Calculations on the reaction 1/2 Cl2(g) → Cl(surface) on Cu(111) + 13.7 Cl/nm² (adsorbed on the bare surface) (0.66 nm² supercell) with r2SCAN+rVV10 (remark: this method missed its lab check; a rebuilt layer, which a real surface needn't reach) yield a mean reaction energy (from zero up to this coverage) of -1.63 eV and a mean reaction energy (from 9.1 per nm² up to this coverage) of -1.04 eV.